ligand-dissociation step Mo(cyclo[C(CH2CH2)CHCHCHCH])* ⟶ Mo* + cyclo[C(CH2CH2)CHCHCHCH]* at the Mo(110) surface / optB88-vdW//rev-vdW-DF2 (remark: the same calculation in rev-vdW-DF2 missed its lab check; the barrier may be far too high, as the path may not begin at the reactant's lowest pose; DFT didn't follow the whole path) / activation barrier from the adsorbed reactant: 0.79 eV
C2H2* → 2 CH* on Ru(10-15) / optB88-vdW//rev-vdW-DF2 (remark: the same calculation in rev-vdW-DF2 missed its lab check) / activation barrier from the adsorbed reactant: 1.05 eV / energy of the transition state relative to the gas-phase reactant: -2.04 eV